Calculated properties

scheelite-type MoPbO$_4$, neutral Pb vacancy (V$_{Pb}$), 24-atom simulation cell / HSE03 / theoretical widest gap near the Fermi level 1.982 eV / theoretical gap between filled and empty levels 1.242 eV
tetragonal ZnF$_2$ / HSE06 hybrid DFT / theoretical widest gap near the Fermi level 6.053 eV / theoretical gap between filled and empty levels 6.053 eV [observed: band gap = 7.0 eV]